DFT results

P_In point defect close to the Al2O3/InP(001) interface, In-terminated on the InP side, 0.4 Å into the InP from interface 1, the upper cation-terminated (001) face of InP against Al2O3, at a site bonded to 3 O + 2 P / TASK (remark: one site in one model; a metastable level in HSE06; includes a wider rearrangement of the stack; the same calculation in HSE06 missed its lab check) / Fermi level position above the InP VBM where the stable charge state changes between +2 and +1: 1.72 eV